Simulation summary

A hydroxyl's O at interstitial H (charge +1) in InGaZnO₄ in the amorphous phase was studied in LAK ΔSCF on r2SCAN geometries (remark: a learned potential made the glass; without the cell's charged background, about 0.2 eV higher per unit of positive charge; some sites aren't minima in HSE06; some sites include a lasting rearrangement of the glass), where its avg. ΔBE(O 1s) (61 sites, vs. mean O BE of the defect-free film) equals 1.56 eV, its O 1s chemical shift with respect to the average O 1s binding energy in the defect-free film, lowest of 61 sites equals 0.70 eV, its XPS binding-energy shift of O 1s from the oxygen average in the defect-free film (highest value among 61 sites) equals 2.47 eV, its relative O 1s binding energy (O mean in the defect-free film set to zero), mean across the 4 sites with 1 Ga + 1 Zn coordination equals 1.56 eV, its relative O 1s binding energy (O mean in the defect-free film set to zero), mean across the 7 sites with 1 Ga + 2 Zn coordination equals 1.64 eV and its relative O 1s binding energy (O mean in the defect-free film set to zero), mean across the 6 sites with 2 In + 1 Ga coordination equals 1.87 eV.